Calculated properties

LAK run on Zr3HfTi2Ge2P (space group Amm2, No. 38) finished: density of states within about 0.4 eV of the Fermi level = 0.385 states/eV per atom
HSE06 run on Fe4CoAl, film with its surfaces parallel to the (110) planes, about 8 Å thick finished: largest spin moment on one atom = 3.186 μB
GGA-PBEsol run on WPt3Ni (space group C2/c, No. 15) finished: elastic Debye temperature = 345.5 K
rMS-RPBEl run on TiIrCo4 (space group F-43m, No. 216), copper-on-cobalt substitution (Cu(Co)), 1 in 16 (remark: doubtful: it includes the strain energy of another functional's geometry) finished: substitution energy = 0.44 eV